First-principles data

Crystal	Case	Theory	Remark	Result
Mg + Ga system (two neutral atoms in free space)	lowest electronic state found, relative to the separate atoms	scalar-relativistic Hartree-Fock	not checked against measurements	interaction energy (1.8 Å apart) 4.233 eV; interaction energy (2 Å apart) 2.363 eV; interaction energy (2.2 Å apart) 1.259 eV; interaction energy (2.4 Å apart) 0.582 eV; interaction energy (2.6 Å apart) 0.267 eV
F + In system (two neutral atoms in free space)	lowest electronic state found, relative to the separate atoms	scalar-relativistic MP2	not checked against measurements	interaction energy (0.5 Å apart) 885.5 eV; interaction energy (0.6 Å apart) 494.0 eV; interaction energy (0.7 Å apart) 290.1 eV; interaction energy (0.8 Å apart) 177.4 eV; interaction energy (0.9 Å apart) 111.6 eV; interaction energy (1 Å apart) 70.59 eV
an isolated pair of neutral Li and Mn atoms	lowest electronic state found, relative to the separate atoms	scalar-relativistic PBE0	not checked against measurements	interaction energy (2.2 Å apart) 0.235 eV; interaction energy (2.4 Å apart) -0.022 eV
O + I system (two neutral atoms in free space)	lowest electronic state found, relative to the separate atoms	scalar-relativistic r2SCAN	not checked against measurements	interaction energy (1.8 Å apart) -2.681 eV
Ti + Ag system (two neutral atoms in free space)	lowest electronic state found, relative to the separate atoms	scalar-relativistic CCSD(T)	not checked against measurements	interaction energy (1.3 Å apart) 34.04 eV; interaction energy (1.4 Å apart) 21.97 eV; interaction energy (1.5 Å apart) 14.22 eV; interaction energy (1.6 Å apart) 9.213 eV; interaction energy (1.8 Å apart) 3.640 eV; interaction energy (2 Å apart) 0.893 eV
He + Ru system (two neutral atoms in free space)	lowest electronic state found, relative to the separate atoms	scalar-relativistic MP2	not checked against measurements	interaction energy (0.8 Å apart) 40.34 eV; interaction energy (0.9 Å apart) 24.63 eV; interaction energy (1 Å apart) 15.06 eV; interaction energy (1.1 Å apart) 9.173 eV; interaction energy (1.2 Å apart) 5.555 eV; interaction energy (1.3 Å apart) 3.417 eV
Mg + Rb system (two neutral atoms in free space)	lowest electronic state found, relative to the separate atoms	scalar-relativistic LDA	not checked against measurements	interaction energy (1.1 Å apart) 65.74 eV; interaction energy (1.2 Å apart) 46.82 eV; interaction energy (1.3 Å apart) 33.32 eV; interaction energy (1.4 Å apart) 23.79 eV; interaction energy (1.5 Å apart) 17.15 eV; interaction energy (1.6 Å apart) 12.55 eV
Cr + Lu system (two neutral atoms in free space)	lowest electronic state found, relative to the separate atoms	scalar-relativistic LDA	not checked against measurements	interaction energy (0.7 Å apart) 624.2 eV; interaction energy (0.8 Å apart) 349.9 eV; interaction energy (0.9 Å apart) 199.7 eV; interaction energy (1 Å apart) 116.9 eV; interaction energy (1.1 Å apart) 69.64 eV; interaction energy (1.2 Å apart) 41.52 eV
Mo + In system (two neutral atoms in free space)	lowest electronic state found, relative to the separate atoms	scalar-relativistic Hartree-Fock	not checked against measurements	interaction energy (0.35 Å apart) 8222.2 eV; interaction energy (0.4 Å apart) 5638.3 eV; interaction energy (0.45 Å apart) 4024.0 eV; interaction energy (0.5 Å apart) 2976.5 eV; interaction energy (0.6 Å apart) 1716.7 eV; interaction energy (0.7 Å apart) 1006.8 eV
an isolated pair of neutral Be and Sn atoms	lowest electronic state found, relative to the separate atoms	scalar-relativistic Hartree-Fock	not checked against measurements	interaction energy (1.5 Å apart) 7.683 eV; interaction energy (1.6 Å apart) 5.095 eV; interaction energy (1.8 Å apart) 1.887 eV; interaction energy (2 Å apart) 0.356 eV; interaction energy (2.2 Å apart) -0.259 eV
an isolated pair of neutral O and W atoms	lowest electronic state found, relative to the separate atoms	scalar-relativistic Hartree-Fock	not checked against measurements	interaction energy (0.2 Å apart) 9267.6 eV; interaction energy (0.25 Å apart) 5673.4 eV; interaction energy (0.3 Å apart) 3684.0 eV; interaction energy (0.35 Å apart) 2457.2 eV; interaction energy (0.4 Å apart) 1688.5 eV; interaction energy (0.45 Å apart) 1197.2 eV
Ar + Ga system (two neutral atoms in free space)	lowest electronic state found, relative to the separate atoms	scalar-relativistic ωB97M-V	not checked against measurements	interaction energy (3 Å apart) 0.042 eV; interaction energy (3.25 Å apart) -0.005 eV
Si + Te system (two neutral atoms in free space)	lowest electronic state found, relative to the separate atoms	scalar-relativistic LDA	not checked against measurements	interaction energy (0.6 Å apart) 798.7 eV; interaction energy (0.7 Å apart) 486.4 eV; interaction energy (0.8 Å apart) 296.2 eV; interaction energy (0.9 Å apart) 185.4 eV; interaction energy (1 Å apart) 120.1 eV; interaction energy (1.1 Å apart) 79.71 eV
B + Os system (two neutral atoms in free space)	lowest electronic state found, relative to the separate atoms	scalar-relativistic CCSD(T)	not checked against measurements	interaction energy (0.2 Å apart) 6053.9 eV; interaction energy (0.25 Å apart) 3695.0 eV; interaction energy (0.3 Å apart) 2416.8 eV; interaction energy (0.35 Å apart) 1639.0 eV; interaction energy (0.4 Å apart) 1138.1 eV; interaction energy (0.45 Å apart) 809.5 eV
an isolated pair of neutral Mo atoms	lowest electronic state found, relative to the separate atoms	scalar-relativistic LDA	not checked against measurements	interaction energy (0.7 Å apart) 853.4 eV; interaction energy (0.8 Å apart) 508.8 eV; interaction energy (0.9 Å apart) 297.6 eV; interaction energy (1 Å apart) 173.2 eV; interaction energy (1.1 Å apart) 100.1 eV; interaction energy (1.2 Å apart) 56.42 eV
C + O system (two neutral atoms in free space)	lowest electronic state found, relative to the separate atoms	scalar-relativistic PBE0	not checked against measurements	interaction energy (0.25 Å apart) 744.2 eV; interaction energy (0.3 Å apart) 507.4 eV; interaction energy (0.35 Å apart) 365.9 eV; interaction energy (0.4 Å apart) 268.7 eV; interaction energy (0.45 Å apart) 194.0 eV; interaction energy (0.5 Å apart) 136.7 eV